DFT results

phenacite-type trigermanium tetranitride | PW91 | computed VBM–CBM gap: 1.97 eV
LiNiCdIn in F-43m, (110) facet, 6.8 Å thick film | PBEsol | computed VBM–CBM gap: 0.00 eV